Ru$_{2}$VMg [P4/mmm], neutral Ru vacancy, 32-atom supercell, referenced to the pure elements by r²SCAN => ΔE$_{f}$ 1.9 eV
Al$_{2}$Ga$_{2}$P$_{3}$As [Cmm2], neutral P on the As site, 32-atom supercell, referenced to the pure elements by LDA (remark: doubtful: it includes the strain energy of another functional's geometry) => ΔE$_{f}$ -0.2 eV
Y2Co3AlGe4 [P-4m2], neutral Ge-on-Co antisite (5-fold site), 30-atom cell, from the pure elements by r²SCAN (remark: doubtful: it includes the strain energy of another functional's geometry) => ΔE$_{f}$ 1.0 eV
Ga$_{3}$BN$_{3}$P [P3m1], neutral P vacancy, 32-atom supercell, referenced to the pure elements by HSE06 (remark: doubtful: it includes the strain energy of another functional's geometry) => ΔE$_{f}$ 3.8 eV
GaCoRhNb [I$\bar{4}$m2], neutral Nb on the Rh site, 32-atom supercell, referenced to the pure elements by N12 (remark: doubtful: it includes the strain energy of another functional's geometry) => ΔE$_{f}$ 1.8 eV
Al$_{5}$InP$_{2}$As$_{4}$ [Pm], neutral As vacancy (site 2 of 4), 24-atom supercell, referenced to the pure elements by MS2 (remark: doubtful: it includes the strain energy of another functional's geometry) => ΔE$_{f}$ 2.9 eV
Ni$_{3}$Co$_{13}$ [Amm2], neutral Co vacancy (site 4 of 7), Ni-rich environment, 32 atoms per supercell by PBEsol => ΔE$_{f}$ 2.1 eV
ordered Mg$_{0.5}$Zn$_{0.5}$S [P$\bar{4}$m2], neutral He at an interstitial site, 32-atom supercell at +1.5% equibiaxial strain parallel to (001), pure elements as reservoirs by PBEsol => ΔE$_{f}$ 0.6 eV
PtCa$_{2}$Ge$_{2}$ [C2/m], neutral Ca vacancy (8-fold site), 30-atom supercell, referenced to the pure elements by r2SCAN+SOC (remark: doubtful: it includes the strain energy of another functional's geometry) => ΔE$_{f}$ 3.1 eV
GaIn$_{2}$Sb$_{3}$ [P2$_{1}$], neutral Sb on the Ga site, 24-atom supercell, referenced to the pure elements by MACE-MPA-0 (machine-learned potential) => ΔE$_{f}$ 1.1 eV
ordered InSe$_{0.875}$S$_{0.125}$ [P3m1], neutral Se vacancy (site 2 of 7), 48-atom supercell, referenced to the pure elements by LDA (remark: doubtful: it includes the strain energy of another functional's geometry) => ΔE$_{f}$ 2.5 eV
ZnCu$_{5}$O$_{8}$ [F$\bar{4}$3m], neutral Zn on the Cu site (4-fold site), 28-atom supercell, referenced to the pure elements by LDA (remark: doubtful: it includes the strain energy of another functional's geometry) => ΔE$_{f}$ -1.7 eV
In5Al3Sb8 [Pm], neutral In vacancy (site 4 of 5), 32-atom cell, from the pure elements by OFR2 (remark: doubtful: it includes the strain energy of another functional's geometry) => ΔE$_{f}$ 2.7 eV
BiSn$_{2}$Sb$_{3}$Te$_{8}$ [Cm], neutral Te vacancy (site 6 of 8), 42-atom supercell, referenced to the pure elements by r2SCAN+rVV10 => ΔE$_{f}$ 1.7 eV
AlCa$_{3}$Na$_{3}$P$_{4}$ [P6$_{3}$mc], neutral Ca vacancy, 44-atom supercell, referenced to the pure elements by r²SCAN => ΔE$_{f}$ 4.7 eV
AuNiTe$_{4}$ [P2/m], neutral Te vacancy (4-fold site), 24-atom supercell, referenced to the pure elements by PET-OMAD-S (machine-learned potential) => ΔE$_{f}$ 1.0 eV
LaSAt [R-3m], neutral At vacancy, 24-atom cell, from the pure elements by rVV10 => ΔE$_{f}$ 3.3 eV
GdNi2O4 [I41/a], neutral O interstitial, 28-atom cell, from the pure elements by HSE06 (remark: doubtful: it includes the strain energy of another functional's geometry) => ΔE$_{f}$ 2.3 eV
Al$_{2}$Mo$_{3}$Nb$_{3}$C$_{4}$ [P3m1], neutral Nb vacancy (site 1 of 3), 48-atom supercell, referenced to the pure elements by PET-OMat-S (machine-learned potential) (remark: doubtful: the cells may differ in a second way, such as a distortion that only some of them made, so their differences needn't come from the stated change) => ΔE$_{f}$ 3.4 eV
Ga$_{4}$InCuO$_{8}$ [F$\bar{4}$3m], neutral O vacancy (next to 3 Ga and 1 In), 28-atom supercell, referenced to the pure elements by r2SCAN+rVV10 (remark: doubtful: it includes the strain energy of another functional's geometry) => ΔE$_{f}$ 4.3 eV
Mo$_{4}$SSe$_{3}$Te$_{4}$ [P1], neutral Se on the Mo site (next to 2 S, 2 Se and 2 Te), 24-atom supercell, referenced to the pure elements by r2SCAN+rVV10 => ΔE$_{f}$ 4.4 eV
RhPdSe$_{3}$ [R$\bar{3}$], neutral Rh vacancy, 30-atom supercell, referenced to the pure elements by PBEsol => ΔE$_{f}$ 1.3 eV
ordered IrGa$_{0.2}$Al$_{0.8}$ [P4/mmm], neutral Ga on the Al site (site 2 of 2), 40-atom supercell, referenced to the pure elements by PET-OMat-S (machine-learned potential) => ΔE$_{f}$ 1.2 eV
LaScGe2O7 [C2], neutral O vacancy (site 2 of 4), 33-atom cell, from the pure elements by vdW-DF-cx (remark: doubtful: it includes the strain energy of another functional's geometry) => ΔE$_{f}$ 3.5 eV
Al$_{3}$CuNiRu [P3m1], neutral Ni on the Ru site, 36-atom supercell, referenced to the pure elements by rSCAN (remark: doubtful: it includes the strain energy of another functional's geometry) => ΔE$_{f}$ -0.1 eV
Ni$_{2}$ScP$_{2}$ [P$\bar{3}$m1], neutral Ni vacancy, 30-atom supercell, referenced to the pure elements by r²SCAN => ΔE$_{f}$ 1.7 eV
NaBi2TaO6 [R3], neutral Ta vacancy, 40-atom cell, from the pure elements by OFR2 (remark: doubtful: it includes the strain energy of another functional's geometry) => ΔE$_{f}$ 13.0 eV
VAgK$_{2}$S$_{4}$ [C2/c], neutral vanadium on the Ag site, 32-atom supercell, referenced to the pure elements by PBEsol (remark: doubtful: it relaxed to a cell whose proportions differ from the given one's by over 8%) => ΔE$_{f}$ -1.3 eV
GaIn$_{5}$P$_{4}$Sb$_{2}$ [Cm], neutral Sb on the In site (site 3 of 5), 36-atom supercell, referenced to the pure elements by GAM (remark: doubtful: it includes the strain energy of another functional's geometry) => ΔE$_{f}$ 1.5 eV
W2TiMoSe8 [Pmm2, no. 25], neutral W interstitial (W_i), 24-atom supercell, referenced to the pure elements by PET-OMAD-S (machine-learned potential) (remark: doubtful: it includes the strain energy of another functional's geometry) => ΔE$_{f}$ 2.0 eV
Zr$_{4}$P$_{3}$S [R$\bar{3}$m], neutral P on the S site, 32-atom supercell, referenced to the pure elements by PBEsol => ΔE$_{f}$ 0.3 eV
alpha-yttrium disilicate, neutral O vacancy (site 10 of 14), 44-atom supercell, referenced to the pure elements by PBEsol => ΔE$_{f}$ 5.8 eV